First-principles data

## wurtzite AlN (P63mc), Ir on Al's site, charge 0, spin 1, about C3v symmetry, nucleus: Al with 4 N at 1.88 to 1.91 Å, 3.21 Å from the atom with the most spin, mean of 3 alike
PBEsol on HSE06 geometries results
remark: the isotropic part lacks core polarization
isotropic component of the aluminum-27 hyperfine interaction: 6.73 MHz
axial part b of the aluminum-27 hyperfine interaction (A∥ = A$_{iso}$ + 2b): 0.58 MHz